First-principles data

When tetragonal KLaNb2O6 in P4/mmm, no. 123 is calculated with SevenNet-l3i5 (machine-learned potential), the volume is 13.6 Å³/atom.
When W3Nb2 in C2/m is calculated with PET-MAD-S 1.6 (machine-learned potential), the volume is 16.7 Å³/atom.
We ran HSEsol on tetragonal Ba3Bi2O6 in I4/mmm, no. 139 and found that its computed band gap is 0.95 eV.
When orthorhombic La4N2Te3 in Pnnm, no. 58 is calculated with PBE, the hole mass (harmonic mean over directions) is 0.726 m_e, the shear modulus (Hill average) is 25.93 GPa and the Young's modulus (Hill average) is 66.43 GPa.